First-principles data

r2SCAN+rVV10 shifted to the HSE06 gap predicts that PrTbH₂Br₄ (P6̄m2, No. 187) (remark: 4f levels left out) has a direct absorption edge (α = 1 μm⁻¹) of 4.49 eV, a calculated absorption onset relative to the band gap of 0.07 eV, a direct absorption edge (α = 10 μm⁻¹) of 4.88 eV, an absorption coefficient at 589 nm from direct transitions of 0.00 per μm and a photovoltaic efficiency limit of a 0.5 μm film from direct optical transitions of 0.0 %.
r2SCAN+rVV10 shifted to the HSE06 gap gives C₇H₅ONS (P2₁, No. 4) a direct absorption edge (α = 1 μm⁻¹) of 4.32 eV, a calculated absorption onset relative to the band gap of 0.24 eV, a direct absorption edge (α = 10 μm⁻¹) of 4.32 eV, an absorption coefficient at 589 nm from direct transitions of 0.00 per μm and a photovoltaic efficiency limit of a 0.5 μm film from direct optical transitions of 0.0 %.
r2SCAN shifted to the HSE06 gap gives Mg2VSbO6 (R3) a direct absorption edge (α = 1 μm⁻¹) of 3.28 eV, a calculated absorption onset relative to the band gap of 0.07 eV, a direct absorption edge (α = 10 μm⁻¹) of 4.78 eV, an absorption coefficient at 589 nm from direct transitions of 0.00 per μm and a photovoltaic efficiency limit of a 0.5 μm film from direct optical transitions of 1.6 %.
r2SCAN shifted to the HSE06 gap gives NaGaTeO5 (C2/c) a direct absorption edge (α = 1 μm⁻¹) of 4.35 eV, a calculated absorption onset relative to the band gap of 0.65 eV, a direct absorption edge (α = 10 μm⁻¹) of 4.93 eV, an absorption coefficient at 589 nm from direct transitions of 0.00 per μm and a photovoltaic efficiency limit of a 0.5 μm film from direct optical transitions of 0.0 %.
r2SCAN shifted to the HSE06 gap predicts that BaCuIO6 (P312) has a direct absorption edge (α = 1 μm⁻¹) of 2.87 eV, a calculated absorption onset relative to the band gap of 0.04 eV, a direct absorption edge (α = 10 μm⁻¹) of 3.02 eV, an absorption coefficient at 589 nm from direct transitions of 0.00 per μm and a photovoltaic efficiency limit of a 0.5 μm film from direct optical transitions of 5.4 %.
r2SCAN shifted to the HSE06 gap predicts that SrBiTaO₆ (P3̄1c, No. 163) has a direct absorption edge (α = 1 μm⁻¹) of 3.30 eV, a calculated absorption onset relative to the band gap of 0.20 eV, a direct absorption edge (α = 10 μm⁻¹) of 3.84 eV, an absorption coefficient at 589 nm from direct transitions of 0.00 per μm and a photovoltaic efficiency limit of a 0.5 μm film from direct optical transitions of 2.2 %.
r2SCAN shifted to the HSE06 gap gives Y₃O₂F₅ (Pnma, No. 62) a direct absorption edge (α = 1 μm⁻¹) of 7.75 eV, a calculated absorption onset relative to the band gap of 0.21 eV, a direct absorption edge (α = 10 μm⁻¹) of 8.02 eV, an absorption coefficient at 589 nm from direct transitions of 0.00 per μm and a photovoltaic efficiency limit of a 0.5 μm film from direct optical transitions of 0.0 %.
r2SCAN+U shifted to the HSE06 gap predicts that Li4CoTiO6 (C2) has a direct absorption edge (α = 1 μm⁻¹) of 3.07 eV, a calculated absorption onset relative to the band gap of 0.11 eV, a direct absorption edge (α = 10 μm⁻¹) of 3.48 eV, an absorption coefficient at 589 nm from direct transitions of 0.00 per μm and a photovoltaic efficiency limit of a 0.5 μm film from direct optical transitions of 3.7 %.
r2SCAN shifted to the HSE06 gap+SOC predicts that NaLi₂I₂Br (Cmc2₁, No. 36) has a direct absorption edge (α = 1 μm⁻¹) of 4.93 eV, a calculated absorption onset relative to the band gap of 0.06 eV, a direct absorption edge (α = 10 μm⁻¹) of 6.03 eV, an absorption coefficient at 589 nm from direct transitions of 0.00 per μm and a photovoltaic efficiency limit of a 0.5 μm film from direct optical transitions of 0.0 %.
r2SCAN+rVV10 shifted to the HSE06 gap predicts that NH4B6PO10(OH)4·H2O (P-1) has a direct absorption edge (α = 1 μm⁻¹) of 8.65 eV, a calculated absorption onset relative to the band gap of 0.74 eV, a direct absorption edge (α = 10 μm⁻¹) of 9.75 eV, an absorption coefficient at 589 nm from direct transitions of 0.00 per μm and a photovoltaic efficiency limit of a 0.5 μm film from direct optical transitions of 0.0 %.
r2SCAN shifted to the HSE06 gap gives ZrSnO₄ (C2/c, No. 15) a direct absorption edge (α = 1 μm⁻¹) of 5.23 eV, a calculated absorption onset relative to the band gap of 0.15 eV, a direct absorption edge (α = 10 μm⁻¹) of 5.67 eV, an absorption coefficient at 589 nm from direct transitions of 0.00 per μm and a photovoltaic efficiency limit of a 0.5 μm film from direct optical transitions of 0.0 %.
r2SCAN+rVV10 shifted to the HSE06 gap predicts that K2NaErBr6 (P21/c) (remark: 4f levels left out) has a direct absorption edge (α = 1 μm⁻¹) of 5.96 eV, a calculated absorption onset relative to the band gap of 0.02 eV, a direct absorption edge (α = 10 μm⁻¹) of 6.04 eV, an absorption coefficient at 589 nm from direct transitions of 0.00 per μm and a photovoltaic efficiency limit of a 0.5 μm film from direct optical transitions of 0.0 %.